First-principles data

According to LAK on r²SCAN geometries, an O atom (bonded to 1 In and 3 Zn at 1.89 to 2.29 Å) in amorphous InGaZnO4 (defect-free, melt-quenched sample 3) (remark: such values missed their lab check; a learned potential made the glass) has a ¹⁷O QCC (C_Q) of 1.42 MHz.